{"compound": "Cu₂CdGeSe₄(001) [I4̄2m] grown on AlAs(100) [F4̄3m]", "method": "r2SCAN+rVV10 with HSE06 band edges", "valence band offset of Cu₂CdGeSe₄ with respect to AlAs [eV]": -0.684, "conduction band offset of Cu₂CdGeSe₄ with respect to AlAs [eV]": -1.84}
{"compound": "ZnGa₂O₄(111) [Fd3̄m] grown on 6H SiC(0001)A, coincidence cell 2", "method": "r2SCAN+rVV10 with HSE06 band edges", "valence band offset of ZnGa₂O₄ with respect to SiC [eV]": -3.57, "conduction band offset of ZnGa₂O₄ with respect to SiC [eV]": -2.06}